Computed values

| formula | space group | system | method | result | expt. |
|---|---|---|---|---|---|
| KPdF4 | P21/c | - | r²SCAN | density 4.10 g cm⁻³; formation energy with respect to competing phases 30 meV per atom; atomisation energy per atom 3.49 eV per atom | - |
| Nowotny–Juza lithium zinc nitride | - | - | r²SCAN | ε_elec from r2SCAN 6.38 | - |
| MnWBr5 | C2/m | - | r2SCAN+U+rVV10 | density 5.03 g cm⁻³; formation energy with respect to competing phases 55 meV per atom | - |
| barium magnesium carbonate | R-3 | - | r²SCAN | density 3.84 g cm⁻³; formation energy with respect to competing phases 2 meV per atom; atomisation energy per atom 5.93 eV per atom | BaMg(CO3)2 (norsethite): density = 3.837 g/cm³ |
| CuCd2ScTe4 | R-3m | - | r²SCAN | magnetic moment 0.0 μ_B/atom | - |
| NaZnAs | P-6m2 | - | HSE06 | magnetic moment 0.0 μ_B/atom | - |
| Cs2NaLuF6 | Fm-3m | - | r²SCAN | density 5.31 g cm⁻³; formation energy with respect to competing phases -29 meV per atom; atomisation energy per atom 4.77 eV per atom | - |
| MgBe2H6 | C2/m | - | r2SCANh | magnetic moment 0.0 μ_B/atom | - |
| BaZrN2 | P4/nmm | - | r2SCAN+rVV10 | shear modulus μ 43 GPa; Young's modulus 114 GPa | - |
| Os2Ir2B | P63/mmc | - | the learned potential PET-MAD, at its own relaxed structure and not DFT's | volume V after geometry optimisation with a machine-learned force field 12.76 Å3/atom; E_f (MLIP energies, MLIP-relaxed geometries) -0.075 eV per atom; ML-potential decomposition energy (negative if stable, all structures relaxed with the same potential) 47 meV per atom | - |
| Li4MnGaAs3 | Pmmn | element: Mn | PBEsol+U+V | mean linear-response U 5.53 eV; metal–ligand Hubbard ⟨V⟩ (LR) 0.30 eV; d-orbital contribution to the valence band maximum from PBEsol+U+V 5 % | - |
| LaCd3P3 | P63/mmc | - | HSE06 | calculated E_g^dir 1.53 eV | - |